According to MACE-MPA-0+D3(BJ) (machine-learned potential), monoclinic LiNbOS [C2/m] has a bulk modulus of 115 GPa.
According to MACE-MPA-0 (machine-learned potential), orthorhombic OZnZr2 [Cmcm] has a bulk modulus of 143 GPa.
According to PBEsol, cubic CuMo6Pt [Pm-3] has a bulk modulus of 276 GPa.
According to r2SCAN, Ta3MoN4 [P2/m] has a bulk modulus of 352 GPa.